Computed values

SevenNet-l3i5 (machine-learned potential) gives W2Pt4NiSi5 (Pm) a shear modulus (Hill average) of 41.49 GPa, a Young's modulus (Hill average) of 115.9 GPa, a highest zone-centre vibration of the computed cell of 393.2 cm⁻¹, a Poisson's ratio (Hill average) of 0.397, a longitudinal speed of sound in a polycrystal of 4.404 km/s and a transverse speed of sound in a polycrystal of 1.822 km/s.

MACE-MPA-0 (machine-learned potential) predicts that Al2Ga2MgZnO8 (Imm2, no. 44) has a shear modulus (Hill average) of 83.30 GPa, a Young's modulus (Hill average) of 215.6 GPa, a highest zone-centre vibration of the computed cell of 685.9 cm⁻¹, an energy of mixing from AlGaZnO4 and AlGaMgO4 in the Imma structure of -2.651 meV/atom, a Poisson's ratio (Hill average) of 0.294 and a longitudinal speed of sound in a polycrystal of 7.753 km/s.

PET-MAD-S 1.6+D3(BJ) (machine-learned potential) predicts that Al6P4SbAs (Cm) has a shear modulus (Hill average) of 42.07 GPa, a Young's modulus (Hill average) of 105.8 GPa, a highest zone-centre vibration of the computed cell of 438.6 cm⁻¹ and an energy of mixing from Al3P2As and Al3P2Sb in the Imm2 structure of 8.757 meV/atom.

PET-OMAD-S (machine-learned potential) predicts that LiGaS2 (P-3m1, no. 164) has a shear modulus (Hill average) of 36.78 GPa, a Young's modulus (Hill average) of 93.07 GPa, an elastic constant C11 of 137.0 GPa, an elastic constant C12 of 53.63 GPa, an elastic constant C13 of 19.64 GPa and an elastic constant C33 of 137.5 GPa.

SevenNet-0 (machine-learned potential) gives RuCoSi2 (P21, no. 4) a shear modulus (Hill average) of 54.67 GPa, a Young's modulus (Hill average) of 149.9 GPa, a Poisson's ratio (Hill average) of 0.371, a longitudinal speed of sound in a polycrystal of 5.979 km/s, a transverse speed of sound in a polycrystal of 2.710 km/s and an elastic Debye temperature of 396.8 K.

MACE-MPA-0 (machine-learned potential) gives CoCuAl2 (P4/mmm, no. 123) a shear modulus (Hill average) of 70.94 GPa, a Young's modulus (Hill average) of 184.9 GPa, an elastic constant C11 of 219.5 GPa, an elastic constant C12 of 124.4 GPa, an elastic constant C13 of 131.0 GPa and an elastic constant C33 of 199.1 GPa.

DFT (LDA) predicts that In2GaAlSb4 (Pmm2, no. 25) has a shear modulus (Hill average) of 25.85 GPa, a Young's modulus (Hill average) of 66.34 GPa, a Poisson's ratio (Hill average) of 0.283, a Vickers hardness (empirical estimate) of 3.904 GPa, a longitudinal speed of sound in a polycrystal of 3.953 km/s and a transverse speed of sound in a polycrystal of 2.174 km/s.

PET-OMat-S (machine-learned potential) predicts that Co3NiB2 (Fmm2, no. 42) has a shear modulus (Hill average) of 111.9 GPa, a Young's modulus (Hill average) of 293.7 GPa and a highest zone-centre vibration of the computed cell of 510.0 cm⁻¹.